With PBE+D3(BJ), we obtain for rock-salt AlAs (001) (film thickness 13.1 Å) (remark: doubtful: it includes the strain energy of another functional's geometry) a γ_surf of 0.75 J m⁻².
Calculations on cubic Ru1 Ti1 (110) [Pm3̄m] (film thickness 6.4 Å) with PBEsol (remark: doubtful: it includes the strain energy of another functional's geometry) yield a γ_surf of 2.85 J m⁻².
Calculations on hexagonal Cu1 Nb1 (101̄0) [P6₃/mmc] (film thickness 13.8 Å) with PBE (remark: doubtful: it includes the strain energy of another functional's geometry) yield a γ_surf of 1.22 J m⁻².
With PBEsol, we obtain for Heusler NbRu₂Al (110) (film thickness 6.6 Å) (remark: doubtful: it includes the strain energy of another functional's geometry) a γ_surf of 2.82 J m⁻².
Calculations on the (100) surface of rutile (TiO₂) (film thickness 9.2 Å) with WC (remark: doubtful: it includes the strain energy of another functional's geometry) yield a γ_surf of 0.81 J m⁻². When TiO2 (rutile, P42/mnm) is measured, the mean surface energy is 2.2 J/m² (surface enthalpy).
Calculations on monoclinic Al1 Au1 (010) [P2₁/m] (film thickness 5.2 Å) with PBEsol (remark: doubtful: it includes the strain energy of another functional's geometry) yield a γ_surf of 1.15 J m⁻².
Calculations on trigonal Al1 As3 Ga2 (112̄0) [P3m1] (film thickness 10.0 Å) with rev-vdW-DF2 (remark: doubtful: it includes the strain energy of another functional's geometry) yield a γ_surf of 0.80 J m⁻².
Calculations on monoclinic Ge1 Si1 Ti1 (001) [C2/c] (film thickness 10.9 Å) with r2SCAN (remark: doubtful: it includes the strain energy of another functional's geometry) yield a γ_surf of 1.82 J m⁻².
Calculations on the (11-20) surface of WCo [P-6m2] (4.0 Å film) with r2SCAN (remark: doubtful: it includes the strain energy of another functional's geometry) yield a γ_surf of 2.64 J m⁻².
Calculations on orthorhombic Mo1 Si4 W1 (110) [Cmme] (film thickness 3.9 Å) with PBE yield a γ_surf of 2.42 J m⁻².
Calculations on N1 Ti1 (001) (film thickness 10.6 Å) with LDA (VWN) (remark: doubtful: it includes the strain energy of another functional's geometry) yield a γ_surf of 1.78 J m⁻².
Calculations on anti-NiAs-type NbN (101̄0) (film thickness 10.2 Å) with CHGNet 0.3.0 (machine-learned potential) yield a γ_surf of 0.75 J m⁻².
With vdW-DF2, we obtain for trigonal Co1 Ni1 Pd1 (112̄0) [P3m1] (film thickness 6.5 Å) (remark: doubtful: it includes the strain energy of another functional's geometry) a γ_surf of 1.37 J m⁻².
With PBEsol, we obtain for trigonal Cd1 Ge1 N2 (112̄0) [P3m1] (film thickness 9.8 Å) a γ_surf of 0.63 J m⁻².
Calculations on rhombohedral As1 Ga1 In1 Sb1 (112̄0) [R3m] (film thickness 4.4 Å) with PBE yield a γ_surf of 0.26 J m⁻².
With PBE, we obtain for half-Heusler ZrCoBi (110) (film thickness 4.4 Å) a γ_surf of 1.31 J m⁻².